compound & case & functional & remark & IR band intensity per simulation cell (electric field along the surface normal) [km/mol] \\
\hline
clean Mo(110) surface & band of the up-and-down vibration of H bonded to three Mo (mixed with the in-plane vibration of H bonded to three Mo; one mode per cell) at the reacting site before the step Br* + H* → HBr (earlier: HBr dissociates at a bond to H), supercell cross-section 1.1 nm² & r2SCAN+rVV10 & not checked against measurements & 0.4 \\
amorphous SiO$_2$ surface model (OH coverage = 4.1 nm⁻²) & band of the symmetric C-H stretch of CH3 bonded to N (one mode per cell) at the reacting site after the step O-H* + (O)2Hf(NEtMe)2* → (O)3Hf(NEtMe)* + HNEtMe (earlier: Hf(NEtMe)4 binds at O-H and loses NEtMe as HNEtMe, then the grafted group loses NEtMe as HNEtMe to another O-H), supercell cross-section 1.5 nm² & r2SCAN+rVV10 & not checked against measurements; one small patch, and a learned potential made the glass; the product may have lower forms & 50 \\
OH/Si(111) at 1 ML coverage (one OH atop each surface Si) & band of the bend of OH bonded to Hf and Si (2 modes per cell) at the reacting site after the step O-H* + HfCl4 → O-HfCl3* + HCl, supercell cross-section 1.2 nm² & rev-vdW-DF2 & not checked against measurements; an idealized termination; the product may have lower forms & 130 \\
Ir(111), with a quarter layer of O in fcc hollows (2×2) & band of the umbrella of CH3 bonded to Pt (the lower in wavenumber of 2 such; 2 modes per cell) at the reacting site after the step Pt(MeCp)Me3 → C9H15Pt* + H* (Pt(MeCp)Me3 dissociates at a C-H bond of the ring's methyl), 1.0 nm² cell & r2SCAN+rVV10 & not checked against measurements; the product may have lower forms & 1.9 \\